Computed values

## trigonal TaSiGe (space group P3112)
HSE06 results
transverse speed of sound in a polycrystal: 3.675 km/s
elastic Debye temperature: 488.0 K

## TlCl2Br (space group Cm)
vdW-DF-cx results
calculated band gap: 1.9 eV